diamond cubic Si, nitrogen-vacancy complex (V_{Si}–N_{Si}), charge state 0, Cs symmetry / RPBE at r²SCAN's lattice / average distance between the defect N and its 3 neighbouring Si atoms in a supercell of 64 lattice sites sampled at a single k-point: 1.850 angstrom